At the PBEsol level, NbCu (R-3m) shows a DOS within ~0.2 eV of EF of 0.855 states/eV per atom and a mean Fermi speed of 5.393 10⁵ m/s.